First-principles data

MgYCo2Cu2 (space group Imm2, #44) / r2SCAN-L (remark: doubtful: the cell and its end members may not have kept one structure) / energy relative to the composition-weighted average of MgYCu4 and MgYCo4 in their F-43m forms 6.297 meV/atom